According to AK13, Lu2BiSbO6 (space group R3) has an orientationally averaged electronic relative permittivity ε_r,∞ of 3.716, a long-wavelength refractive index n_∞ averaged over polarisation directions of 1.928 and an optical anisotropy Δn (n_e − n_o) of -0.064.
At the DFT-PBEsol level, TiAuGa (space group #216) (remark: doubtful) shows an orientationally averaged electronic relative permittivity ε_r,∞ of 24.55 and a long-wavelength refractive index n_∞ averaged over polarisation directions of 4.954.
At the AK13 level, Al4P3N (space group P-43m) shows an orientationally averaged electronic relative permittivity ε_r,∞ of 6.493, a long-wavelength refractive index n_∞ averaged over polarisation directions of 2.548 and an optical anisotropy Δn (n_e − n_o) of 0.000.
According to DFT-PBEsol, Na3Sr3AsSb2 (space group P-62m) (at 3 GPa) (remark: doubtful) has an orientationally averaged electronic relative permittivity ε_r,∞ of 9.312 and a long-wavelength refractive index n_∞ averaged over polarisation directions of 3.052.
At the DFT-PBEsol level, Rb2AgRhF6 (space group #225) (remark: doubtful) shows an orientationally averaged electronic relative permittivity ε_r,∞ of 3.601 and a long-wavelength refractive index n_∞ averaged over polarisation directions of 1.898.
According to GAM, MgInCl3 (space group #221) has an orientationally averaged electronic relative permittivity ε_r,∞ of 3.584, a long-wavelength refractive index n_∞ averaged over polarisation directions of 1.893 and an optical anisotropy Δn (n_e − n_o) of 0.000.
According to DFT-PBEsol, Na2AgAsSe4 (space group #82) (remark: doubtful) has an orientationally averaged electronic relative permittivity ε_r,∞ of 8.628 and a long-wavelength refractive index n_∞ averaged over polarisation directions of 2.937.
According to DFT-PBEsol, BaC2N2Se2 (space group #15) has an orientationally averaged electronic relative permittivity ε_r,∞ of 3.756 and a long-wavelength refractive index n_∞ averaged over polarisation directions of 1.938.
At the DFT-PBEsol level, Ga4AlP4As (space group Imm2) (+1.6% biaxial strain in the (010) plane, other dimensions held) (remark: doubtful) shows an orientationally averaged electronic relative permittivity ε_r,∞ of 10.90 and a long-wavelength refractive index n_∞ averaged over polarisation directions of 3.301.
According to DFT-PBEsol, KNaO6At2 (space group #146) (remark: doubtful) has an orientationally averaged electronic relative permittivity ε_r,∞ of 6.758, a long-wavelength refractive index n_∞ averaged over polarisation directions of 2.599 and an optical anisotropy Δn (n_e − n_o) of -0.092.
At the HLE16 level, Sr2HfS4 (space group I4/mmm) (remark: doubtful) shows an orientationally averaged electronic relative permittivity ε_r,∞ of 5.737 and a long-wavelength refractive index n_∞ averaged over polarisation directions of 2.395.
At the DFT (LDA) level, CaAlAsO (space group #186) shows an orientationally averaged electronic relative permittivity ε_r,∞ of 6.723, a long-wavelength refractive index n_∞ averaged over polarisation directions of 2.593 and an optical anisotropy Δn (n_e − n_o) of -0.479.